Crystal; Space group; System; Functional; Remark; Result
WMo3Se2Te6; -; sheet; rVV10; doubtful; work function φ 5.03 eV
rhombohedral HfZrNi₂Sn₂; R3m; (112̄0)-oriented surface, 8.7 Å thin film; PET-OMat-S+D3(BJ) (machine-learned potential); -; surface energy per unit area 2.27 J/m²
c-boron arsenide; -; (110)-oriented surface, 5.1 Å thin film; DFT-PBE; -; work function φ 5.49 eV
orthorhombic LiBiSeTe; Pmn2₁; (100)-oriented surface, 4.5 Å thin film; DFT (LDA); doubtful: it includes the strain energy of another functional's geometry; surface energy per unit area 0.26 J/m²